Simulation summary

At the DFT (r2SCAN) level, SrSnV2O8 [C2/c] shows a first moment of the normalized strontium partial phonon density of states of 115 1/cm, a first moment of the normalized tin partial phonon density of states of 203 1/cm, a first moment of the normalized vanadium partial phonon density of states of 424 1/cm and a first moment of the normalized oxygen partial phonon density of states of 441 1/cm.